HSE gives a complex of a C atom occupying a N lattice site and a Mg atom occupying a B lattice site in c-boron nitride (energetically preferred configuration in each charge state) (remark: not checked against measurements) a transition level above the valence band top at a hydrostatic volume change of -1.5% (0/-1) of 1.660 eV, a transition level above the valence band top at a hydrostatic volume change of +1.5% (0/-1) of 1.593 eV, a transition level above the valence band top at +2% biaxial strain in the (001) plane in the most favourable orientation (0/-1) of 1.400 eV, a transition level above the valence band top at -1% strain under uniaxial stress along [110] in the most favourable orientation (0/-1) of 1.610 eV and a transition level above the valence band top at +1% strain under uniaxial stress along [110] in the most favourable orientation (0/-1) of 1.569 eV.

r²SCAN gives an In atom (bonded to 6 O; 3.63 Å from the defect) at interstitial H (charge -1; as H on metal; nearest metals Ga at 1.7 Å, In at 2.3 Å, Ga at 2.9 Å, Ga at 3.2 Å and In at 3.3 Å) in indium gallium oxide (amorphous, 3 In per 1 Ga) (remark: such values missed their lab check, which had only other elements; a learned potential made the glass; usually not the lowest form at this charge) a quadrupole coupling C_Q of ¹¹⁵In of 129 MHz and a field-gradient asymmetry η of 0.16.

r2SCAN on HSE06 geometries predicts that Zr on Ga's site in zinc-blende GaP [F-43m] (charge -1, spin 1, about Td symmetry, nucleus: P with 3 Ga at 2.33 to 2.34 Å and 1 Zr at 2.51 Å, 2.51 Å from the atom with the most spin, mean of 4 alike) has a net spin on the atom (in its Voronoi cell) of 0.062 electrons.

r2SCAN+rVV10 with HSE06 band edges predicts that a Mn interstitial defect in ordered Ga0.5Al0.5Sb [P-4m2, tetragonal] (ordered alloy, under the most favorable growth conditions for the defect, Δμ_Mn = -0.45 eV relative to the elemental phase) (remark: not converged with the cell's size; a lower state may be missing; not checked against measurements) has a formation energy with Fermi level at valence band top (charge 0) of 2.45 eV.

DD-PBE0 on HSE06 geometries predicts that a vanadium atom occupying a Si lattice site in sinoite (disilicon dinitride oxide) (charge -1, spin 1, about C1 symmetry, nucleus: Si with 1 O at 1.63 Å and 3 N at 1.67 to 1.74 Å, 3.0 Å from the atom with the most spin) has a net spin on the atom (in its Voronoi cell) of 0.007 electrons.

r2SCAN-D4/SMD//B3LYP-D4 with 12 explicit outer waters gives the equilibrium between [Ce(H2O)8]³⁺ + C6H6NO6³⁻ and [Ce(C6H6NO6)(H2O)5] + 3 H2O in water (ligand, in any protonation state: nitrilotriacetate) (remark: the same calculation in ωB97M-V/SMD missed its lab check; the method's mean absolute error on like measurements is 2.9 log units; Ce's f orbital was held fixed, which can move it by several kJ/mol) a log10 of the binding constant at 25 °C of 17.1.

rev-vdW-DF2 gives SiH2I2 adsorbed on Si-terminated Mo3Si(110) precovered with 17.0 O per nm² (1.35 nm² cell) (remark: the surface itself rearranges; the layer rearranges into a lower form than its reference; it may split as it lands; the layer has a lower arrangement that the search missed; the search may have missed a lower arrangement of the layer; may include a further rebuilding of the surface) a net Bader charge on the adsorbate of 0.27 e, a work function change on adsorption of -1.30 eV and a highest harmonic wavenumber of the adsorbate of 2258 cm-1.

r²SCAN predicts that an In atom (bonded to 6 O at 2.12 to 2.28 Å) in amorphous In-Ga-Zn oxide (In:Ga:Zn = 1:2:1) (defect-free, quenched sample 7) (remark: such values missed their lab check, which had only other elements; a learned potential made the glass) has a quadrupole coupling C_Q of ¹¹⁵In of 140 MHz and a field-gradient asymmetry η of 0.54.